PBEsol+SOC gives Pb₂SnS₂Te [I4mm] (remark: doubtful: the gap is so narrow that the bands may be crossed or inverted) a calculated band gap of 0.1 eV.
LDA gives Ge₂Al₂Te₅ [P-3m1] an average volume per atom of 25 Å³/atom.
GLLB-SC predicts that Al₆P₃As₂Sb [C2] (+3.6% shear strain between [010] and [001]) has a CBM effective mass of 0.30 m₀.
PBE gives Be₂YN₂Cl [P-6m2] an average volume per atom of 12 Å³/atom.
PBEsol predicts that Zr₄Al₂CO [P-31m] has a formation energy from the elements of -1.2 eV/atom.
PBE predicts that CaCdCo₄O₈ [F-43m] (remark: doubtful) has a calculated band gap of 0.6 eV.
GFN1-xTB (tight binding) predicts that SiGe [P6₃/mmc] has a K0 of 105 GPa.
PBEsol predicts that Ru₄NiSi₁₀ [I4/m] has a theoretical density of 5.931 g/cm^3, an average nearest-neighbour interatomic distance of 2.355 Å, a unit cell dimension a of 8.082 Å, a lattice parameter c of 6.377 Å and an average distance from the Ru site to its 8 nearest neighbors of 2.479 Å.
PBEsol predicts that FeZnO2 [C2/m] (on the lattice of FeNiO2) has an average nearest-neighbour interatomic distance of 2.050 Å and an average distance from the Zn site to its 6 nearest neighbors of 2.082 Å.
PBEsol gives FeCoPdCu [Pmmm] (-1.5% biaxial strain in the (001) plane) an average volume per atom of 12 Å³/atom.
PBE predicts that NdCo₄B [P6/mmm] has a formation energy from the elements of -0.2 eV/atom.
r²SCAN gives Hf₂WVO₈ [Cmmm] (+2% biaxial strain in the (100) plane) a net magnetization of 0.2 Bohr magnetons per atom.